DFT-LDA run on tetragonal MnFe₄Al₃ (No. 123), under uniaxial strain of +2% in the [001] direction, other dimensions fixed (remark: doubtful: the cells may be in different spin or electronic states, so their differences needn't come from the stated change) finished: density of states within about 0.2 eV of the Fermi energy = 1.073 states/eV per atom, spin polarization P close to the Fermi level = 3.98 %, maximum local spin moment = 1.498 μB, MCA energy (positive for easy-axis anisotropy) = 0.021 meV/atom, MAE per unit volume (positive for easy-axis anisotropy) = 0.302 MJ/m³, orbital moment m_orb of the most strongly magnetic element = 0.020 μB
r2SCAN meta-GGA run on stannite Cu₂ZnSnSe₄, [110]–[001] shear strain: +2.25% finished: strain energy per atom = 1.357 meV/atom, shear stress τ = 0.832 GPa
r2SCAN meta-GGA run on Ca3TaTi2O9 (P-3m1) finished: density of states within about 0.4 eV of the Fermi energy = 0.198 states/eV per atom
DFT (PBEsol) run on rhombohedral Sr₈SnPbO₁₂ (No. 148), under uniaxial strain of -1% in the [112̄0] direction finished: optical transition energy (median) = 7.934 eV, strain energy per atom = 0.400 meV/atom, uniaxial stress (tension positive) = -1.045 GPa
r2SCAN+D4 run on trigonal MgZn₅S₄Se₂ (No. 156) finished: me* = 0.18 mₑ
HSE06 hybrid DFT run on trigonal Co₆NiSn₂Si₂ (No. 156) finished: computed band gap = 0.00 eV
DFT-LDA run on Hf3Te2Se (R32) finished: incompressibility = 130 GPa
r2SCAN meta-GGA run on rhombohedral BaAl₂TiO₆ (No. 148) finished: volumetric mass density = 4.128 g/cm^3, average nearest-neighbor distance ⟨dNN⟩ = 1.967 Å, unit cell dimension a = 4.981 Å, cell length c = 18.82 Å, average nearest-neighbor distance at the 6-coordinate Ti site = 1.969 Å